Calculated properties

Compound & Space group & Method & Static dielectric constant κ & lab value \\
\hline
monoclinic La2Hf2O7 & C2/m & r²SCAN+D3(BJ)-ATM & 11.0 & La2Hf2O7 (amorphous): static permittivity 18 (approximate, MBD film on Si) \\